First-principles data

LaAgSb2 (P4/nmm) was studied in r2SCAN meta-GGA, where its cohesive energy equals 3.82 eV per atom. Within r2SCAN meta-GGA, LiMgVO4 (Cmcm) is found to have a cohesive energy of 5.50 eV per atom.